DFT results

Crystal  Functional  Largest normal-mode wavenumber at the simulation cell's Brillouin-zone center [cm^-1]
β-germanium telluride  DFT-PBE  78.85